First-principles data

Calculations on a HfSi2O6(11-1) slab (C2/c, No. 15) with r²SCAN yield a γ_surf of 1.07 J m⁻².

Calculations on a HgGeSe(102) slab (P2_1/m, No. 11) with r2SCAN+rVV10 yield a γ_surf of 0.38 J m⁻².

Calculations on a RuIn3(101) slab (P4_2/mnm, No. 136) with r²SCAN (remark: may be polar) yield a γ_surf of 1.23 J m⁻².

Calculations on a dirubidium disulfide(0001) slab (P-62m, No. 189) with r2SCAN+rVV10 (remark: may be polar) yield a γ_surf of 0.38 J m⁻².

Calculations on the (22-1) surface of CdZn2Te3 (Cc) with r2SCAN+rVV10 yield a γ_surf of 0.52 J m⁻².

With r2SCAN+rVV10, we obtain for an InSnBr3(10-11) slab (R3c, No. 161) a γ_surf of 0.17 J m⁻².

Calculations on the (010) surface of LaIrIn2 (Cmcm) with r²SCAN yield a γ_surf of 0.90 J m⁻².

Calculations on a trititanium aluminide(0001) slab (P6_3/mmc, No. 194) with r²SCAN yield a γ_surf of 2.18 J m⁻².